Simulation summary

Sn2GeSiO8 [Pm] by DFT (PBEsol) => energy relative to the ordered P2/m structure 2.926 meV atom⁻¹
PdLiPt3 [P2_1/m] by DFT (PBE) (remark: doubtful: it includes the strain energy of another functional's geometry) => energy relative to the ordered P2/m structure 19.04 meV atom⁻¹
Li2NaF3 [P2_1/m] by DFT (PBEsol) => energy relative to the ordered P2/m structure -21.17 meV atom⁻¹
Sc3InN4 [P21/m] by DFT (PBE) => energy relative to the ordered P2/m structure -6.429 meV atom⁻¹
ordered Sn0.25Si0.75O2 [P2/m], Pm order by DFT (PBEsol) => energy relative to the ordered P2/m structure -0.001 meV atom⁻¹
NbTaO5 [Amm2] by DFT (PBEsol) (remark: doubtful: the cells may differ in a second way, such as a distortion that only some of them made, so their differences needn't come from the stated change) => energy relative to the ordered P2/m structure -1.057 meV atom⁻¹
ordered HfTa0.5Nb0.5C2 [Imma], Imma order with 46% unlike pairs by PET-MAD-S 1.6 (machine-learned potential) => energy relative to the ordered P2/m structure -0.324 meV atom⁻¹
VHf2C3 [P2_1/m] by rSCAN (remark: doubtful: it includes the strain energy of another functional's geometry) => energy relative to the ordered P2/m structure -33.17 meV atom⁻¹